formula, space group, system, theory, remark, result
1:2 ordered perovskite barium magnesium tantalate, -, "substitutional lithium impurity at the magnesium site (Li_{Mg}), under the most favorable growth conditions for the defect", r²SCAN with HSE06 band edges, -, energy of formation for net charge +2 with the electron chemical potential at the VBM 0.03 eV; energy of formation for net charge 0 with the electron chemical potential at the VBM 1.23 eV; energy of formation for net charge -1 with the electron chemical potential at the VBM 1.90 eV
triclinic MoN₃Sr, P1, "nitrogen vacancy (V_{N}), Wyckoff position 1a at (0.65, 0.38, 0.68), chemical potentials set by the host's decomposition phases", r²SCAN with HSE06 band edges, further charges may be stable, energy of defect formation with the Fermi level at the gap centre -0.66 eV
anatase titanium dioxide, -, "nitrogen diffusing interstitially, q=-1", r²SCAN, this method missed its lab check, migration barrier in the (0 0 1) plane 2.04 eV
hexagonal Mo₂SSe₃, P6̄m2, "(0001) facet, outermost layer Se, subsurface Mo, Se, Se, Mo, Se and S, from the bulk band edges", r²SCAN+rVV10, -, electron affinity 4.82 eV
kyanite-type Al₂GeO₅, P1̄, "substitutional antimony impurity at the germanium site (Sb_{Ge}), site multiplicity 2, Wyckoff letter i, coordinates 0.21, 0.7, 0.07", DD-RSH-CAM, -, ε(+/0) − E_v 5.69 eV; E_c − ε(+/0) 2.43 eV; ε(0/-) − E_v 5.91 eV; E_c − ε(0/-) 2.21 eV
vacancy-ordered double perovskite cesium tellurium bromide, -, "(1 1 1) facet, outermost layer CsBr₃, subsurface Te, from the bulk band edges", r²SCAN+rVV10, -, electron affinity 3.95 eV
monoclinic O₇PbTi₃, P2₁/m, "substitutional manganese impurity at the titanium site (Mn_{Ti}), Wyckoff position 2e at (0.55, 0.25, 0.9)", r²SCAN with HSE06 band edges, -, no. of unpaired e⁻ (charge 0) 3; no. of unpaired e⁻ (charge -1) 4; no. of unpaired e⁻ (charge -2) 5
sinoite (disilicon dinitride oxide), -, complex of the nitrogen vacancy and a substitutional carbon impurity at the nitrogen site (V_{N}–C_{N}), PBE0, C_N–v_N can rearrange into a lower defect; v_N(0) can rearrange into a lower defect; v_N can rearrange into a lower defect, binding energy for C_{N}⁻ + V_{N}⁰ ⇌ (C_{N}-V_{N})⁻ (positive means attraction) 0.45 eV